lanthanum tantalum oxide LaTaO4 (No. 13); r2SCAN meta-GGA; modulus of rigidity 59 GPa; tensile modulus 155 GPa
Pb2BiIn3S8 (C2/m); r2SCAN meta-GGA; modulus of rigidity 28 GPa; tensile modulus 71 GPa